Formula	Symmetry	Case	Method	Remark	Result
Mg₁₄InSn	P4/mmm	V(Mg)⁰ defect (site 3 of 5), simulation box of 32 atoms	GGA-PBEsol	-	mean density of states in a window of roughly ±0.4 eV centred on EF 0.416 states/eV per atom
In₄GaAl₂As₇	R3m	Al(In)⁰ defect (site 4 of 4), simulation box of 42 atoms	HSE06	-	calculated widest DOS gap near the Fermi level EF 0.803 eV; calculated energy of the lowest unoccupied state relative to the highest occupied state 0.803 eV
Y₄Pd₃Cu	Pmm2	V(Y)⁰ defect (next to 1 Cu and 6 Pd), relative to the pure elements, supercell of 32 atoms	LDA	doubtful: it includes the strain energy of another functional's geometry	defect formation energy 3.81 eV
(1 1 0)-oriented CrTi₂Te₄ surface	C2/m	film thickness 7.2 Å	GGA-PBEsol	-	avg. NN distance rNN 2.643 Å; z_max − z_min of the slab's atomic positions 6.546 Å; shortest interatomic distance 2.586 Å